Si-Si bond cleavage in Si(OH)3-SiH2SiH3 (a cluster model of silicon) by OH⁻ in aqueous solution, 3 further explicit waters, etchant at 1 mol/L, associative path by ωB97M-V/SMD//B3LYP-D4 (remark: this method missed its lab check) => ΔG of the reactant complex vs. separated reactants (25 °C) -16.4 kJ mol⁻¹, activation free energy from the separated reactants to the first transition state (Si–O bond formation) at 25 °C 30.2 kJ mol⁻¹, Gibbs energy change from the separated reactants to the first intermediate (adduct) at 25 °C 3.2 kJ mol⁻¹, ΔG_TS2 (Si-Si breaking, T = 25 °C, relative to the free reactants) 10.9 kJ mol⁻¹, Gibbs free energy of the second intermediate (bond cleaved, new group on the central atom) relative to the separated reactants at 25 °C -35.5 kJ mol⁻¹, Gibbs energy ΔG of transition state 3 (hydrogen transfer step) with respect to infinitely separated reactants at 25 °C -23.6 kJ mol⁻¹
the aqueous cleavage of the Ge-Ge bond of Ge(OH)F2-GeH3 (a cluster model of germanium) by F⁻, 3 further explicit waters, etchant at 1 mol/L, associative path by LC-ωPBE-D3(BJ)/SMD//B3LYP-D4 (remark: this method missed its lab check) => ΔG of the reactant complex vs. separated reactants (25 °C) 34.4 kJ mol⁻¹, Gibbs energy of the first transition state relative to the separated reactants (Ge-F forms and Ge-O forms, 25 °C) 94.6 kJ/mol, Gibbs energy change from the separated reactants to the first intermediate (adduct) at 25 °C 44.2 kJ mol⁻¹, ΔG_TS2 (Ge-Ge breaking, T = 25 °C, relative to the free reactants) 161.1 kJ mol⁻¹, Gibbs free energy of the second intermediate (bond cleaved, new group on the central atom) relative to the separated reactants at 25 °C 139.5 kJ mol⁻¹, TS3 Gibbs energy vs. free reactants (2 H transfers, 25 °C) 137.6 kJ mol⁻¹
wet chemical oxidation of the In-Sb bond in InSb (cluster model InCl2(H2O)-SbH2) by aqueous Br2, 3 further explicit waters, etchant at 1 mol/L, multistep oxidation by ωB97M-V/SMD//B3LYP-D4 (remark: this method missed its lab check; includes the metal's uptake of water; the metal may hold too few waters) => ΔG of the reactant complex vs. separated reactants (25 °C) 18.8 kJ mol⁻¹, Gibbs energy of the intermediate relative to the separated reactants (with the bond whole and no new group other than water on the metal after the oxidant has split, 25 °C) -181.2 kJ/mol, G_rel of the product complex (25 °C, reference: infinitely separated reactants) -229.6 kJ mol⁻¹
reaction of HF2⁻ with the SiGe oxide model cluster Ge(OH)3-OSiH3 in water that breaks the Ge–O bond, 1 further explicit water, etchant at 1 mol/L, associative path by r2SCAN-D4/SMD//B3LYP-D4 (remark: this method missed its lab check; with so few waters the separated reactants lie too high, so the etchant seems too reactive) => ΔG of the reactant complex vs. separated reactants (25 °C) 1.5 kJ mol⁻¹, activation free energy from the separated reactants to the first transition state (Ge–F bond formation) at 25 °C 9.6 kJ mol⁻¹, G_rel of the intermediate (adduct, 25 °C, separated reactants as reference) -3.9 kJ mol⁻¹, free-energy change from the separated reactants to the second transition state (Ge–O bond scission accompanied by hydrogen transfer) at 25 °C 10.6 kJ mol⁻¹, G_rel of the product complex (25 °C, reference: infinitely separated reactants) -16.2 kJ mol⁻¹
the aqueous cleavage of the Si-O bond of SiF3-OAs(OH)2 (a cluster model of arsenic-doped oxide) by water (helped by H3PO4), 3 further explicit waters, etchant at 1 mol/L, associative path by ωB97M-V/C-PCM//B3LYP-D4 (remark: this method missed its lab check) => ΔG of the reactant complex vs. separated reactants (25 °C) 23.9 kJ mol⁻¹
water-induced Si–Si bond scission in the Si(SiH3)(OH)2-SiH3 cluster model of silicon in aqueous solution, 6 further explicit waters, in pure water, associative path by ωB97M-V/C-PCM//B3LYP-D4 (remark: this method missed its lab check) => ΔG of the reactant complex vs. separated reactants (25 °C) 8.2 kJ mol⁻¹, Gibbs energy change from the separated reactants to the first intermediate (adduct) at 25 °C 86.6 kJ mol⁻¹, ΔG_TS2 (Si-Si breaking, T = 25 °C, relative to the free reactants) 85.1 kJ mol⁻¹, Gibbs free energy of the second intermediate (bond cleaved, new group on the central atom) relative to the separated reactants at 25 °C 68.3 kJ mol⁻¹, Gibbs energy ΔG of transition state 3 (hydrogen transfer step) with respect to infinitely separated reactants at 25 °C 70.4 kJ mol⁻¹, G_rel of the product complex (25 °C, reference: infinitely separated reactants) -104.7 kJ mol⁻¹
aqueous-phase scission of the gallium–phosphorus bond in Ga(OH)2(H2O)-PH2 (a molecular model for GaP) by HF, 3 further explicit waters, etchant at 1 mol/L, direct path with no adduct by PBE0-D3(BJ)/SMD//B3LYP-D4 (remark: this method missed its lab check; includes the metal's uptake of water; the metal may hold too few waters) => ΔG of the reactant complex vs. separated reactants (25 °C) -20.3 kJ mol⁻¹, Gibbs free energy change from the isolated reactants to the first transition state, which involves hydrogen transfer, at 25 °C 28.0 kJ mol⁻¹, relative Gibbs free energy of the intermediate at 25 °C (bond not yet cleaved, nothing new on the metal centre apart from water, separated reactants = 0) 9.2 kJ mol⁻¹, Gibbs energy of the second transition state relative to the separated reactants (Ga-F forms, Ga-P breaks and H transfer, 25 °C) 35.6 kJ/mol, G_rel of the product complex (25 °C, reference: infinitely separated reactants) -27.2 kJ mol⁻¹
Si–H bond breaking in the native-oxide-on-silicon model Si(OSiH3)(SiH3)2–H by the HF2⁻ anion and NH4⁺ cation in aqueous solution, 3 further explicit waters, etchant at 1 mol/L, its parts already together, associative path by LC-ωPBE-D3(BJ)/SMD//B3LYP-D4 (remark: this method missed its lab check) => ΔG of the reactant complex vs. separated reactants (25 °C) 28.1 kJ mol⁻¹, relative Gibbs free energy of TS1 (Si-F bond forming and 2 H transfers, 25 °C, separated reactants set to zero) 42.8 kJ mol⁻¹, G_rel of the intermediate (adduct, 25 °C, separated reactants as reference) 39.2 kJ mol⁻¹, ΔG(separated reactants → TS2) for Si–H bond cleavage with transfer of H at 25 °C 67.8 kJ mol⁻¹, G_rel of the product complex (25 °C, reference: infinitely separated reactants) -62.5 kJ mol⁻¹
aqueous cleavage of the Si-N bond of SiCl(OH)2-NHSiH3 (a cluster model of nitride with leftover Cl) by HF2⁻, 3 further explicit waters, etchant at 1 mol/L, associative path by ωB97M-V/C-PCM//B3LYP-D4 (remark: this method missed its lab check) => ΔG of the reactant complex vs. separated reactants (25 °C) 2.5 kJ mol⁻¹, G_rel of the intermediate (adduct, 25 °C, separated reactants as reference) -12.4 kJ mol⁻¹, Gibbs free energy of TS2 (Si–N bond cleavage) relative to the separated reactants at 25 °C 0.0 kJ mol⁻¹, G_rel of the product complex (25 °C, reference: infinitely separated reactants) -60.0 kJ mol⁻¹
aqueous-phase scission of the aluminum–nitrogen bond in Al(OH)2(H2O)-NHAl(OH)2(H2O) (a molecular model for AlN) by H2SO4, 3 further explicit waters, etchant at 1 mol/L, its parts already together, a path on which the metal first binds the new group by ωB97M-V/SMD//B3LYP-D4 (remark: this method missed its lab check; includes the metal's uptake of water; the metal may hold too few waters; forms with a further bridge, which can be much lower, were left out) => ΔG of the reactant complex vs. separated reactants (25 °C) -79.2 kJ mol⁻¹, activation free energy from the separated reactants to the first transition state (Al–O bond formation) at 25 °C -40.5 kJ mol⁻¹, free-energy change from the separated reactants to the second transition state (Al–N bond scission accompanied by hydrogen transfer) at 25 °C -21.8 kJ mol⁻¹, G_rel of the product complex (25 °C, reference: infinitely separated reactants) -129.7 kJ mol⁻¹
the aqueous cleavage of the Si-O bond of Si(CH=CH2)(CH3)2-OSiH3 (a cluster model of a silylated oxide or low-k film) by HF2⁻, 3 further explicit waters, etchant at 1 mol/L, associative path by LC-ωPBE-D3(BJ)/SMD//B3LYP-D4 (remark: this method missed its lab check) => ΔG of the reactant complex vs. separated reactants (25 °C) 29.9 kJ mol⁻¹, relative Gibbs free energy of TS1 (Si-F bond forming and 2 H transfers, 25 °C, separated reactants set to zero) 82.9 kJ mol⁻¹, G_rel of the intermediate (adduct, 25 °C, separated reactants as reference) 73.3 kJ mol⁻¹, free-energy change from the separated reactants to the second transition state (Si–O bond scission accompanied by hydrogen transfer) at 25 °C 73.6 kJ mol⁻¹, G_rel of the product complex (25 °C, reference: infinitely separated reactants) 30.9 kJ mol⁻¹
hydrolysis of Si(OH)3–N(CH3)SiH3 (a cluster mimicking SiCN) at the Si–N bond promoted by H3PO4(aq), 3 further explicit waters, etchant at 1 mol/L, associative path by PBE0-D3(BJ)/SMD//B3LYP-D4 (remark: this method missed its lab check) => ΔG of the reactant complex vs. separated reactants (25 °C) 5.8 kJ mol⁻¹, activation free energy from the separated reactants to the first transition state (Si–O bond formation) at 25 °C 33.9 kJ mol⁻¹, Gibbs energy change from the separated reactants to the first intermediate (adduct) at 25 °C 22.6 kJ mol⁻¹, ΔG(IM2) relative to isolated reactants (adduct, T = 25 °C) 20.9 kJ mol⁻¹, G_rel of the product complex (25 °C, reference: infinitely separated reactants) -57.7 kJ mol⁻¹